Calculated properties

the gas-phase ligand exchange SiBr4 + Al(C2H5)3 → SiBr3CH2CH3 + Al(C2H5)2Br was studied in CCSD(T)//ωB97X-D3(BJ) (remark: not checked against measurements), where its 298 K reaction enthalpy equals -127.2 kJ mol⁻¹.